## clean m-HfO2(001), Mo atom (in F4Mo; bonded to 4 F, and to 2 O of the surface) of reacted MoF6 (split into F4Mo (on Hf and O) and 2 × F (on Hf)), 0.95 nm⁻² coverage
r2SCAN ΔSCF on r2SCAN+rVV10 geometries results
remark: not checked against measurements; the surface is metastable, as it has a lower form; other products may be lower; less sure for a transition metal in a compound
ΔBE_initial(Mo 3d5/2) vs. Mo bonded to 6 F in MoF6(g): -1.34 eV